| Formula | Space group | System | Method | Remark | Result |
|---|---|---|---|---|---|
| Ga3AlAs2Sb2 | Pmm2 | -0.8% biaxial strain in the (100) plane | HSE06 hybrid DFT | without LO-TO splitting | highest-frequency Γ mode without LO–TO splitting 362 cm⁻¹ |
| NPdV2 | R-3m | - | r2SCAN meta-GGA | doubtful | ħω_p,c 3.854 eV; ρλ along the c-axis 12.78 10⁻¹⁶ Ω m² |